First-principles data

orthorhombic Cs₂CuMnS₄ [Fddd] was studied in r2SCAN+rVV10, where its electric field gradient Vzz at Cs equals 6.70 ×10²¹ V/m², its Cs-site field-gradient asymmetry parameter equals 0.81, its magnitude of CQ(Cs) equals 0.555 MHz, its highest nuclear quadrupole resonance frequency of cesium equals 0.111 MHz, its electric field gradient Vzz at Cu equals -0.48 ×10²¹ V/m² and its Cu-site field-gradient asymmetry parameter equals 0.24.
Within r2SCAN+rVV10, tetragonal C₂₈H₃₂ClCuN₈S₄ [I4̄] is found to have an electric field gradient Vzz at Cu of 0.00 ×10²¹ V/m², an electric field gradient Vzz at S of 21.1 ×10²¹ V/m², a S-site field-gradient asymmetry parameter of 0.22, a magnitude of CQ(S) of 35.3 MHz, a highest nuclear quadrupole resonance frequency of sulfur of 17.8 MHz and an electric field gradient Vzz at Cl of -2.62 ×10²¹ V/m².
Within r2SCAN meta-GGA, hexagonal Ir₃Zr [P6₃/mmc] is found to have an electric field gradient Vzz at Zr of -1.60 ×10²¹ V/m², a Zr-site field-gradient asymmetry parameter of 0.00, a magnitude of CQ(Zr) of 6.80 MHz and a highest nuclear quadrupole resonance frequency of zirconium of 2.04 MHz.
Within r2SCAN meta-GGA, orthorhombic Ca₃In₉Mg₂ [Immm] is found to have an electric field gradient Vzz at Mg of 0.28 ×10²¹ V/m², a Mg-site field-gradient asymmetry parameter of 0.34, a magnitude of CQ(Mg) of 1.33 MHz and a highest nuclear quadrupole resonance frequency of magnesium of 0.391 MHz.
Within r2SCAN+rVV10, cubic I₃La₃P [I4₁32] is found to have an electric field gradient Vzz at La of 5.77 ×10²¹ V/m², a La-site field-gradient asymmetry parameter of 0.41, a magnitude of CQ(La) of 28.7 MHz, a highest nuclear quadrupole resonance frequency of lanthanum of 6.05 MHz, an electric field gradient Vzz at P of 0.36 ×10²¹ V/m² and a P-site field-gradient asymmetry parameter of 0.00.
orthorhombic BiIn₃Mg₄ [Pmma] was studied in r2SCAN meta-GGA, where its electric field gradient Vzz at Bi equals 17.9 ×10²¹ V/m², its Bi-site field-gradient asymmetry parameter equals 0.98, its magnitude of CQ(Bi) equals 183 MHz and its highest nuclear quadrupole resonance frequency of bismuth equals 28.0 MHz.
Within r2SCAN meta-GGA, monoclinic Ba₂GeZn [P2₁/m] is found to have an electric field gradient Vzz at Zn of 11.6 ×10²¹ V/m², a Zn-site field-gradient asymmetry parameter of 0.12, a magnitude of CQ(Zn) of 34.1 MHz, a highest nuclear quadrupole resonance frequency of zinc of 10.2 MHz, an electric field gradient Vzz at Ge of -4.04 ×10²¹ V/m² and a Ge-site field-gradient asymmetry parameter of 0.03.
Within r2SCAN meta-GGA, tetragonal Cu₂Se₄SnZn [I4̄2m] is found to have an electric field gradient Vzz at Cu of -1.11 ×10²¹ V/m², a Cu-site field-gradient asymmetry parameter of 0.00, a magnitude of CQ(Cu) of 5.88 MHz, a highest nuclear quadrupole resonance frequency of copper of 2.94 MHz, an electric field gradient Vzz at Zn of 0.06 ×10²¹ V/m² and a Zn-site field-gradient asymmetry parameter of 0.00.
Within r2SCAN meta-GGA, hexagonal Cs₂Ge₃O₉Sn [P6₃/m] is found to have an electric field gradient Vzz at Cs of 12.3 ×10²¹ V/m², a Cs-site field-gradient asymmetry parameter of 0.00, a magnitude of CQ(Cs) of 1.02 MHz, a highest nuclear quadrupole resonance frequency of cesium of 0.218 MHz, an electric field gradient Vzz at Sn of -2.48 ×10²¹ V/m² and a Sn-site field-gradient asymmetry parameter of 0.00.
tetragonal InRh₅Y₄ [P4/mmm] was studied in r2SCAN meta-GGA, where its electric field gradient Vzz at In equals -5.07 ×10²¹ V/m², its In-site field-gradient asymmetry parameter equals 0.00, its magnitude of CQ(In) equals 94.7 MHz and its highest nuclear quadrupole resonance frequency of indium equals 15.8 MHz.
tetragonal CInTi₂Zr [P4/mmm] was studied in r2SCAN meta-GGA, where its electric field gradient Vzz at Zr equals -19.3 ×10²¹ V/m², its Zr-site field-gradient asymmetry parameter equals 0.00, its magnitude of CQ(Zr) equals 82.2 MHz, its highest nuclear quadrupole resonance frequency of zirconium equals 24.7 MHz, its electric field gradient Vzz at Ti equals -11.7 ×10²¹ V/m² and its Ti-site field-gradient asymmetry parameter equals 0.24.
NaCu2AsSe4 [I-42m] was studied in r2SCAN meta-GGA, where its electric field gradient Vzz at Se equals 45.9 ×10²¹ V/m² and its Se-site field-gradient asymmetry parameter equals 0.46.
hexagonal Cl₃Pu [P6₃/m] was studied in r2SCAN+U, where its electric field gradient Vzz at Cl equals -5.16 ×10²¹ V/m², its Cl-site field-gradient asymmetry parameter equals 0.56, its magnitude of CQ(Cl) equals 10.2 MHz and its highest nuclear quadrupole resonance frequency of chlorine equals 5.36 MHz.
Within r2SCAN+rVV10, monoclinic AgLa₆Se₅ [C2/m] is found to have an electric field gradient Vzz at Ag of -0.92 ×10²¹ V/m² and an Ag-site field-gradient asymmetry parameter of 0.75.
tetragonal AlTi₂W [P4/mmm] was studied in r2SCAN meta-GGA, where its electric field gradient Vzz at Al equals -1.25 ×10²¹ V/m², its Al-site field-gradient asymmetry parameter equals 0.00, its magnitude of CQ(Al) equals 4.44 MHz and its highest nuclear quadrupole resonance frequency of aluminum equals 1.33 MHz.
rhombohedral AgO₃Ta [R3̄c] was studied in r2SCAN meta-GGA, where its electric field gradient Vzz at O equals -1.27 ×10²¹ V/m², its O-site field-gradient asymmetry parameter equals 0.86, its magnitude of CQ(O) equals 0.789 MHz and its highest nuclear quadrupole resonance frequency of oxygen equals 0.214 MHz.
hexagonal Ga₂LaPd₃ [P6/mmm] was studied in r2SCAN meta-GGA, where its electric field gradient Vzz at La equals 5.26 ×10²¹ V/m², its La-site field-gradient asymmetry parameter equals 0.00, its magnitude of CQ(La) equals 26.2 MHz, its highest nuclear quadrupole resonance frequency of lanthanum equals 5.61 MHz, its electric field gradient Vzz at Pd equals -3.88 ×10²¹ V/m² and its Pd-site field-gradient asymmetry parameter equals 0.68.
Within r2SCAN meta-GGA, K3Sr2RhO6 [C2/m] is found to have an electric field gradient Vzz at Sr of 9.58 ×10²¹ V/m², a Sr-site field-gradient asymmetry parameter of 0.06, a magnitude of CQ(Sr) of 70.6 MHz, a highest nuclear quadrupole resonance frequency of strontium of 11.8 MHz, an electric field gradient Vzz at Rh of 13.8 ×10²¹ V/m² and a Rh-site field-gradient asymmetry parameter of 0.07.
Within r2SCAN+U, tetragonal HfMnO₆Sr₂ [P4/mmm] is found to have an electric field gradient Vzz at Sr of 0.156 ×10²¹ V/m², a Sr-site field-gradient asymmetry parameter of 0.00, a magnitude of CQ(Sr) of 1.15 MHz, a highest nuclear quadrupole resonance frequency of strontium of 0.192 MHz, an electric field gradient Vzz at Mn of -10.7 ×10²¹ V/m² and a Mn-site field-gradient asymmetry parameter of 0.00.
Within r2SCAN+U+rVV10, triclinic CeCl₈CuK₂ [P1̄] is found to have an electric field gradient Vzz at K of 0.94 ×10²¹ V/m², a K-site field-gradient asymmetry parameter of 0.41, a magnitude of CQ(K) of 1.37 MHz, a highest nuclear quadrupole resonance frequency of potassium of 0.704 MHz, an electric field gradient Vzz at Cu of -12.3 ×10²¹ V/m² and a Cu-site field-gradient asymmetry parameter of 0.03.
triclinic C₂₀H₂₀MnN₂O₈ [P1̄] was studied in r2SCAN+rVV10, where its electric field gradient Vzz at N equals -7.93 ×10²¹ V/m², its N-site field-gradient asymmetry parameter equals 0.26, its magnitude of CQ(N) equals 3.92 MHz, its highest nuclear quadrupole resonance frequency of nitrogen equals 3.19 MHz, its electric field gradient Vzz at Mn equals 1.54 ×10²¹ V/m² and its Mn-site field-gradient asymmetry parameter equals 0.55.
Within r2SCAN+U, monoclinic CdMoO₆P [P2₁/c] is found to have an electric field gradient Vzz at Cd of 6.72 ×10²¹ V/m², a Cd-site field-gradient asymmetry parameter of 0.54, an electric field gradient Vzz at Mo of -3.67 ×10²¹ V/m², a Mo-site field-gradient asymmetry parameter of 0.75, a magnitude of CQ(Mo) of 1.95 MHz and a highest nuclear quadrupole resonance frequency of molybdenum of 0.539 MHz.
tetragonal FeGa₅Y [P4/mmm] was studied in r2SCAN meta-GGA, where its electric field gradient Vzz at Y equals -1.06 ×10²¹ V/m², its Y-site field-gradient asymmetry parameter equals 0.00, its electric field gradient Vzz at Fe equals 1.44 ×10²¹ V/m² and its Fe-site field-gradient asymmetry parameter equals 0.00.
Within r2SCAN meta-GGA, orthorhombic Ag₂F₃Rb [Pmmn] is found to have an electric field gradient Vzz at Rb of 1.15 ×10²¹ V/m², a Rb-site field-gradient asymmetry parameter of 0.27, a magnitude of CQ(Rb) of 3.71 MHz, a highest nuclear quadrupole resonance frequency of rubidium of 1.88 MHz, an electric field gradient Vzz at Ag of 9.70 ×10²¹ V/m² and an Ag-site field-gradient asymmetry parameter of 0.21.